DFT results

monoclinic Ni₃Cu₃Sn₂ (#6); PBE; shortest center-to-vertex distance in the Cu coordination polyhedron: 2.548 angstrom; longest Cu–neighbour distance in the first coordination sphere: 2.799 angstrom
monoclinic Hf₄AuCu (#12); PBE; shortest center-to-vertex distance in the Cu coordination polyhedron: 2.890 angstrom; longest Cu–neighbour distance in the first coordination sphere: 3.219 angstrom
CuInW2O8 (P2); PBEsol; shortest center-to-vertex distance in the Cu coordination polyhedron: 2.063 angstrom; longest Cu–neighbour distance in the first coordination sphere: 2.346 angstrom
monoclinic Ta₄Co₇Cu (#12); PBEsol; shortest center-to-vertex distance in the Cu coordination polyhedron: 2.352 angstrom; longest Cu–neighbour distance in the first coordination sphere: 2.364 angstrom
Cu4InGa3O8 (C2/m); LDA; shortest center-to-vertex distance in the Cu coordination polyhedron: 1.805 angstrom; longest Cu–neighbour distance in the first coordination sphere: 1.820 angstrom